F interstitial at the coincidence-site interface between Si-terminated CoSi2(111) and N-terminated WC-type TaN(0001), one impurity atom per 0.86 nm², near-coincidence match of 7:12 surface cells, in-plane rotation 10.9°, misfit accommodated by straining TaN -2.2% and -2.2%
functional: RPBE
remark: not checked against measurements; an idealized interface, with no sites tried inside the TaN; a lower structure may exist; the clean interface may be only metastable
segregation energy from its most stable form, which pushes one Co off its site into an interstice, in bulk CoSi2 (negative if bound) (most stable site): -1.85 eV

interstitial C at the coincidence interface of Si-terminated CoSi2(111) with N-terminated wurtzite AlN(000-1), one solute atom per 1.10 nm², matched at 9:13 surface cells, rotated by 13.9°, AlN strained by 0.7% and 0.7%
functional: r2SCAN
remark: not checked against measurements; an idealized interface, with no sites tried inside the AlN; it's nearly two separate defects in one place
segregation energy from its most stable form, which pushes one Co off its site into an interstice, in bulk CoSi2 (negative if bound) (most stable site): -1.97 eV

interstitial B at the Σ9 (221)[1-10] symmetric tilt grain boundary in fluorite CoSi2, one solute atom per 1.27 nm²
functional: PBEsol
remark: not checked against measurements; it's nearly two separate defects in one place
segregation energy from its most stable form, which pushes one Co off its site into an interstice, in bulk CoSi2 (negative if bound) (most stable site): -0.01 eV

interfacial fluorine interstitial in coincidence-matched CoSi2(111)/3C-SiC(111) with Si termination on both slabs, one impurity atom per 1.10 nm², near-coincidence match of 9:13 surface cells, in-plane rotation 13.9°, misfit accommodated by straining SiC 1.5% and 1.5%
functional: RPBE
remark: not checked against measurements; an idealized interface, with no sites tried inside the SiC
segregation energy from its most stable form, which pushes one Co off its site into an interstice, in bulk CoSi2 (negative if bound) (most stable site): -1.97 eV